Calculated properties

* aqueous [CoBr(H2O)5]⁺, octahedral, quartet: ωB97M-V/SMD//B3LYP-D4 with no outer waters Wiberg bond order from Co to Br 0.29, lowest Wiberg bond order from Co to water 0.14, highest Wiberg bond order from Co to water 0.15
* clean TiN(100), Mo(C6H6)2 adsorbed on a full inhibitor layer of acetic acid (bound by AcOH → C2H3O2* + ½ H2; 5.6 per nm²), less one molecule per cell,, 1.78 nm² periodic slab, gas held at 10 Pa: transition-state theory on rev-vdW-DF2//r2SCAN+rVV10 (remark: not checked against measurements; a structure isn't fully relaxed; with estimated vibrations) log10 of the equilibrium fractional coverage by the intact molecule, ignoring reactions (250 °C) -5.1
* the reaction C2H6* → C2H5* + H* on Al/Sc-terminated Al3Sc(111): rev-vdW-DF2 (remark: not checked against measurements) reaction energy (each species adsorbed separately) 0.09 eV
* reaction Ru(dmpd)2* → Ru(CH3C(CH)CHC(CH2)CH3)(dmpd)* + H* on Ru(0001) precovered with 10.1 H per nm², 1.59 nm² cell, dmpd: 2,4-dimethylpentadienyl: RPBE//rev-vdW-DF2 (remark: the barrier may be too high, as the path starts above the reactants' lowest state; the search may have missed a lower arrangement of the layer; only an estimate, as no saddle converged; the reactant is unbound in this method, so this means little) activation barrier from the adsorbed reactant 1.17 eV
* one Bi atom on free-standing graphene with a six-atom hole (one ring) whose 6 rim atoms each carry one H, where it lands: r2SCAN+rVV10 (remark: this method missed its lab check) distance from the sheet's mid-plane 2.83 Å
* gas-phase dissociation Zr(MeCp)2Me(OMe)⁺ → Zr(MeCp)2(OMe)⁺ + CH3: ωB97M-V//ωB97X-D3(BJ) (remark: not checked against measurements) dissociation energy at 0 K 0.57 eV
* bare m-HfO2(-111), band of the rock of CH3 bonded to N (the 2nd highest in wavenumber of 3 such; 3 modes per cell) at the reacting site after the step SiMe3(NMe2) → SiMe3* + NMe2*, A_cell = 1.3 nm²: rev-vdW-DF2 (remark: such values missed their lab check in r2SCAN+rVV10; the product may have lower forms) harmonic wavenumber (intensity-weighted mean) 1091 cm-1
* Ga vacancy plus added H near the amorphous Al2O3/amorphous InGaZnO4 interface, d_int = 2.2 Å (in a-InGaZnO4, from interface #1): r2SCAN meta-GGA (remark: one site in one model; includes a wider rearrangement of the stack; the passivant doesn't stay bonded at the defect; not checked against measurements) binding energy (positive if bound) relative to a free H atom (charge 0 before and after) 4.65 eV
* gas-phase abstraction Rh(acac)(cod) + H → Rh(cyclo[CH2CH2CHCHCH2CHCHCH])(acac) + H2, acac: acetylacetonate, cod: 1,5-cyclooctadiene: PW6B95-D3(BJ)//ωB97X-D3(BJ) (remark: the same calculation in ωB97M-V missed its lab check on transition metals' reaction enthalpies) reaction enthalpy at 298 K -70.6 kJ/mol
* amorphous Ga2O3, O vacancy holding one H (charge 0; as H on metal; the missing O was bonded to 4 Ga; nearest metals Ga at 1.6 Å, Ga at 2.0 Å, Ga at 2.2 Å, Ga at 2.2 Å and Ga at 3.3 Å): r2SCAN meta-GGA (remark: not checked against measurements; a learned potential made the glass; it may ionize in a larger cell; this form is never the stable one in HSE06) standard deviation of the whole ESR pattern from In, Ga and H hyperfine splittings 88.4 mT, standard deviation of the whole ESR pattern from In, Ga and H hyperfine splittings (without the nucleus that adds most) 41.0 mT, participation ratio of the spin (as a share of a cell of about 180 atoms) 0.047
* the aqueous cleavage of the Ge-O bond of Ge(GeH3)3-OH (a cluster model of germanium) by F⁻, 3 further explicit waters, etchant at 1 mol/L, associative path: r2SCAN-D4/SMD//B3LYP-D4 (remark: this method missed its lab check) Gibbs energy barrier at 25 °C (largest rise from the reactants or any minimum reached first) 67.4 kJ/mol, log10 of the Eyring rate per bond in s⁻¹ (25 °C, 1 mol/L of etchant) 1.0
* gaseous TaMeCl4, name: tetrachloro(methyl)tantalum: ωB97X-D3(BJ) Ta-C distance 2.134 Å, shortest Ta-Cl distance (center to ligand) 2.278 Å, longest Ta-Cl distance (center to ligand) 2.312 Å, smallest C-Ta-Cl angle 85 degrees, largest C-Ta-Cl angle 117 degrees, smallest Cl-Ta-Cl angle 91 degrees